First-principles data

1. Rb5SrK2Zn4Ge4 (space group P1), close pair: hybrid DFT (HSE06) (remark: doubtful) net magnetic moment of the simulation cell (spin only) 2 μ_B
2. intermetallic Co4Ni (space group No. 87): hybrid DFT (HSE06) (remark: doubtful: the cell isn't fully relaxed) theoretical Eg 0.00 eV
3. Sc3Zn4SnSi (space group P-6): hybrid DFT (HSE06) K0 89 GPa
4. intermetallic Ca2LaAu2, thin film exposing the (101) face, thickness t ≈ 8 Å (ordered-cell indices), Mg substitution at the outermost Ca sites: DFT (PBEsol) nearest-neighbor distance averaged over all atoms 2.859 angstrom, thickness between the outermost atoms 6.273 angstrom, substituent–host NN distance in the slab 2.770 angstrom
5. Zr4S2Se5Te (space group No. 156), oxygen dopant on a sulfur site (OS) (site 1 of 2), substituted fraction x = 1/6: DFT (r2SCAN) (remark: doubtful) D(E) averaged from about 0.4 eV below to about 0.4 eV above EF 0.167 states/eV per atom
6. La2Ni2In (space group P4/mbm), (100) surface, 3.8 Å film: DFT (PBEsol) D(E) averaged from about 0.2 eV below to about 0.2 eV above EF 0.768 states/eV per atom
7. intermetallic Co2PtNi8 (space group No. 12): vdW-DF-C09 D(E) averaged from about 0.4 eV below to about 0.4 eV above EF 1.343 states/eV per atom, spin polarization around the Fermi energy -58.99 %, highest spin magnetic moment among all atomic sites 1.709 μ_B
8. PbSbO2I (space group No. 63), (100)-oriented surface, d_slab = 11.5 Å: revTPSS VBM depth below vacuum 6.09 eV
9. intermetallic BaPt2In (space group No. 194), (10-10)-oriented surface, d_slab = 12.0 Å: DFT (PBEsol) E_surf 1.29 J/m2
10. intermetallic Mg3Y3RhPd2 (space group No. 157): DFT (PBEsol) D(E) averaged from about 0.4 eV below to about 0.4 eV above EF 0.705 states/eV per atom
11. TiIr2In (space group I4/mmm), Hf substituting for Ti, 12.5% Hf: DFT (PBEsol) D(E) averaged from about 0.4 eV below to about 0.4 eV above EF 0.311 states/eV per atom
12. intermetallic ScRhPt2 (space group No. 123), tantalum dopant on a scandium site (TaSc), substituted fraction x = 1/8: SOGGA D(E) averaged from about 0.4 eV below to about 0.4 eV above EF 0.714 states/eV per atom